Simulation summary

Crystal; Space group; Theory; Near-Fermi-level density of states (DOS, window half-width ≈ 0.2 eV) [states/eV per atom]
NbW2CN2; Cm; DFT-PBE; 0.306